According to vdW-DF2, Cl₄CsCu₂Tl (I222, orthorhombic) has a hole effective mass (harmonic mean over directions) of 2.207 m0.